DFT results

* RbLa₂CuTeS₃ in #63: HSE06 theoretical least direct gap 2.42 eV
* Ca₂PdTiO₆ in #14: HSE06 theoretical least direct gap 2.48 eV
* Ca₂AlTaO₆ in #148, temperature: 300, grain: 20: r²SCAN lattice thermal conductivity in its best direction at 300 K by the Boltzmann equation in r2SCAN 2.44 W/(m K), mean lattice thermal conductivity with one isotope of each element at 300 K by the Boltzmann equation in r2SCAN 2.41 W/(m K), share of the heat-carrying phonons' scattering that is by four-phonon collisions at 300 K by the Boltzmann equation in r2SCAN 23 %, free path beyond which half of the heat is carried at 300 K by the Boltzmann equation in r2SCAN 1.2 nm
* Cs2K4HgS3 in R3m: r²SCAN with spin-orbit coupling band gap with spin-orbit coupling in r2SCAN 1.13 eV